SrAlSbO4 (P4/nmm) / r²SCAN / mean atomic volume: 14 Å3/atom
Ca2MgCdAs2I2 (P3m1) / HSE / theoretical bandgap energy: 2.0 eV